{"compound": "SiH₃Cl on clean C54-TiSi₂(001)", "system": "intact molecule, surface coverage 0.64 nm^-2", "method": "optB88-vdW", "remark": "the slab relaxes otherwise than in r2SCAN+rVV10; the thin slab distorts; the surface is metastable, as it has a lower form; at best metastable, as a reacted form is lower in r2SCAN+rVV10", "shortest Si(adsorbate)-Ti(surface) bond length [Å]": 2.61}
{"compound": "silicon-I", "system": "Sn_Si, lowest-energy configuration for each charge state", "method": "HSE06", "formation energy relative to the unstrained crystal at -1.5% hydrostatic volume strain, defect charge 0 [meV]": 108, "formation energy relative to the unstrained crystal at +1.5% hydrostatic volume strain, defect charge 0 [meV]": -105, "strain-induced shift in formation energy under -2% in-plane biaxial strain on (001), charge state q = 0 [meV]": 180, "strain-induced shift in formation energy under +2% in-plane biaxial strain on (001), charge state q = 0 [meV]": -177, "formation energy change ΔE_form of the defect in charge state 0 (uniaxial stress ∥ [110], -1% strain) [meV]": 42, "formation energy change ΔE_form of the defect in charge state 0 (uniaxial stress ∥ [110], +1% strain) [meV]": -42}
{"compound": "cobalt", "space_group": "P6₃/mmc, #194", "system": "free-standing 1.78 nm thick (0001) film, 9-layer slab", "method": "PBEsol", "density of states at the Fermi level [states/(eV atom)]": 0.845}
{"compound": "amorphous Ta2O5 with 4.7 OH per nm²", "system": "reaction OH* + aniline → NHPh* + H2O, 1.27 nm² cell, gas at 10 Pa", "method": "transition-state theory on r2SCAN+rVV10", "remark": "this method missed its lab check on sticking probabilities; one patch of a glass that a learned potential made; the slab has a lower form", "k_B T² d ln k/dT for the reaction from the adsorbed state at 250 °C [eV]": 1.24, "log10 of the forward prefactor in s⁻¹ at 250 °C, with the adsorbed state as the initial state": 12.6, "log10(k/s⁻¹) from the adsorbed state at 250 °C": 0.7, "log10 of the reverse rate constant in s⁻¹ at 250 °C": 10.5, "log10 of the reactive uptake coefficient at 250 °C": -4.4}
{"compound": "single Rh atom on freestanding 1T-PtSe₂ monolayer with two Se vacancies at nearest sites on opposite faces", "method": "HSE06+rVV10 on r2SCAN+rVV10 geometries", "remark": "the same calculation in r2SCAN+rVV10 missed its lab check; a lower state that displaces an atom of the sheet isn't counted", "adsorption energy at the most stable site, relative to the isolated atom (positive = bound) [eV]": 4.73, "energy change from an adatom on the pristine sheet to the most stable site [eV]": -2.25}
{"compound": "a-TiO₂ with a surface OH coverage of 4.1 per nm²", "system": "tetraisopropoxohafnium adsorbed, 10 Pa gas pressure, 1.46 nm² cell", "method": "transition-state theory on r2SCAN+rVV10", "remark": "not checked against measurements; one patch of a glass that a learned potential made", "log10 θ_mol,eq (fractional, non-reactive) at 250 °C": 0.0}
{"compound": "wurtzite AlN co-doped with Mg (4.17% of cation sites) and Ge (4.17% of cation sites)", "system": "zero stress, single Al₄₄Mg₂Ge₂N₄₈ SQS, monodomain state", "method": "PBEsol", "remark": "not checked against measurements", "elastic modulus C11 [GPa]": 367, "elastic modulus C12 [GPa]": 133, "elastic modulus C13 [GPa]": 105, "elastic modulus C33 [GPa]": 346, "elastic modulus C44 [GPa]": 108}
{"compound": "gaseous Al(allyl)Me2", "system": "name: (allyl)dimethylaluminium", "method": "CCSD(T)//ωB97X-D3(BJ)", "remark": "not checked against measurements; the ion is at best metastable", "adiabatic electron affinity (EA_a) [eV]": -0.02, "anion VDE [eV]": 0.89}
{"compound": "α-Ga2O3", "space_group": "R-3c", "system": "Mg on Ga's site", "method": "r2SCAN with HSE06 band edges + a polaron self-interaction correction", "remark": "a charge may not be stable; the host's gap may be too narrow; the carriers probably lie mostly on the host's atoms; this method missed its lab check", "(-/0) CTL above the VBM [eV]": 1.02, "(-/0) CTL below the CBM [eV]": 3.62, "measured": "Ga2O3 (β, C2/m): defect level above the valence band = 1.1 eV (single crystal, for Mg, acceptor (0/-), level assumed equal to activation energy, resistivity activation energy), defect level above the valence band = 1.05 eV (for Mg, acceptor, peak specific to Mg doping, approximate, PICTS)"}
{"compound": "gas-phase reaction Ru(C6H6)(chd) → Ru(C6H6) + chd", "system": "chd: 1,3-cyclohexadiene", "method": "a collision-limit estimate on r2SCAN-D4//PBE0-D3(BJ)", "remark": "not checked against measurements", "log10 of the upper-bound first-order rate constant (s⁻¹) in the high-pressure limit at 200 °C": -19.3, "log10 of the upper-bound first-order rate constant (s⁻¹) in the high-pressure limit at 300 °C": -12.4, "log10 of the upper-bound first-order rate constant (s⁻¹) in the high-pressure limit at 400 °C": -7.6}
{"compound": "gas-phase reaction InCl2(OH) → InCl(OH) + Cl", "method": "a collision-limit estimate on CCSD(T)//PBE0-D3(BJ)", "remark": "not checked against measurements", "log10 of the upper-bound first-order rate constant (s⁻¹) in the high-pressure limit at 200 °C": -22.8, "log10 of the upper-bound first-order rate constant (s⁻¹) in the high-pressure limit at 300 °C": -15.9, "log10 of the upper-bound first-order rate constant (s⁻¹) in the high-pressure limit at 400 °C": -11.0}
{"compound": "single gas-phase pair of neutral Br and Sn atoms", "system": "ΔE = E_pair − ΣE_atom, lowest electronic state identified", "method": "scalar-relativistic ωB97M-V", "remark": "not checked against measurements", "interaction energy at a separation of 1.3 Å [eV]": 57.88, "interaction energy at a separation of 1.4 Å [eV]": 38.24, "interaction energy at a separation of 1.5 Å [eV]": 24.75, "interaction energy at a separation of 1.6 Å [eV]": 15.40, "interaction energy at a separation of 1.8 Å [eV]": 4.498, "interaction energy at a separation of 2 Å [eV]": -0.532}
{"compound": "InGaZnO₄ (amorphous)", "system": "Ga atom (bonded to 4 O; 3.54 Å from the defect) at an O vacancy holding one H (charge +1; as H on metal; the missing O was bonded to 1 In, 2 Ga and 1 Zn; nearest metals Zn at 2.0 Å, Ga at 2.2 Å, In at 2.3 Å, Zn at 3.3 Å and Ga at 3.4 Å)", "method": "r2SCAN", "remark": "such values missed their lab check; a learned potential made the glass; includes a lasting rearrangement of the glass", "C_Q(⁷¹Ga) [MHz]": -16.1, "η_Q": 0.58}
{"compound": "bond-breaking step HCO* → CH* + oxygen adatom on rhodium (111) with a preadsorbed CHC density of 4.0 nm⁻²", "system": "surface cell area 1.01 nm²", "method": "optB88-vdW//rev-vdW-DF2", "remark": "the same calculation in rev-vdW-DF2 missed its lab check on clean surfaces' barriers; the surface itself rearranges; counts from the reactant's rearranged layer", "reverse activation energy relative to the separately adsorbed products [eV]": 1.92, "ΔΔE_TS (covered − clean, each vs. gas phase) [eV]": 0.41}
{"compound": "single gas-phase pair of neutral La and Tl atoms", "system": "lowest state found, impact parameter b = 0, vs. E_cm", "method": "scalar-relativistic MP2", "remark": "not checked against measurements; lacks spin-orbit coupling, which matters here", "turning-point distance for a collision energy of 1 eV [Å]": 2.327, "turning-point distance for a collision energy of 3 eV [Å]": 2.171, "turning-point distance for a collision energy of 10 eV [Å]": 1.920, "turning-point distance for a collision energy of 30 eV [Å]": 1.638, "turning-point distance for a collision energy of 100 eV [Å]": 1.315}
{"compound": "single gas-phase pair of neutral H and He atoms", "system": "ΔE = E_pair − ΣE_atom, lowest electronic state identified", "method": "scalar-relativistic MP2", "remark": "not checked against measurements", "interaction energy at a separation of 2 Å [eV]": 0.096, "interaction energy at a separation of 2.2 Å [eV]": 0.048}